Calculated properties

At the DFT-PBEsol level, a neutral palladium monovacancy (next to 8 Pd and 4 Sb) in vanadium palladium antimonide (VPd6Sb) [P4/mmm] (32-site supercell, all Δμ = 0 relative to the elemental phases) shows a defect formation enthalpy ΔHf of 0.9 eV.